Computed values

Formula & Space group & System & Theory & Remark & Result \\
\hline
Ca2SnZn & P4/mmm & neutral Ca vacancy (VCa), 32-atom supercell, elemental reference states & HSE06 & doubtful: it includes the strain energy of another functional's geometry & formation energy E_f 1.54 eV \\
(100)-oriented Ir2NbSb2Y surface & Pmn2_1 & thickness t = 8.9 Å & TASK & - & VBM depth below vacuum 3.61 eV \\
(110)-oriented beryllium dihydride surface & I-42d & thickness t = 11.1 Å & r2SCAN & - & VBM depth below vacuum 7.89 eV \\
BaFeH8Mg2 & P-3m1 & - & HSE06 & - & calculated widest DOS gap near the Fermi level E_F 3.555 eV; calculated energy gap between occupied and unoccupied states 3.555 eV \\
CaCo4In6 & I-42m & (001) surface, 4.8 Å film & HISS & - & calculated band-gap energy 0.00 eV \\
AlB2-type manganese diboride & - & Be on the Mn site (BeMn), 1/8 substitution & optB86b-vdW & - & D(E) averaged from about 0.4 eV below to about 0.4 eV above E_F 0.291 states/eV per atom; spin polarisation near the Fermi level 6.80 %; net magnetic moment of the simulation cell (spin only) 4.13 μ_B; largest on-site spin moment 2.598 μ_B \\
Ca2Pd9Zr & P4/mmm & neutral Zr-on-Ca antisite defect (ZrCa), 24-atom simulation cell & PBEsol & - & D(E) averaged from about 0.4 eV below to about 0.4 eV above E_F 0.633 states/eV per atom \\
BaNbO6PbTa & I4/mmm & - & LDA & doubtful: it includes the strain energy of another functional's geometry & energy of mixing ΔE_mix (reference states: BaPbTa2O6 and BaPbNb2O6, both in space group P4/mmm) -6.098 meV/atom \\